Simulation summary

When Ni2PtAgCu4 in Pmm2, #25 is calculated with r2SCAN+rVV10, the N(E) within ~0.4 eV of E_F is 0.762 states/eV per atom.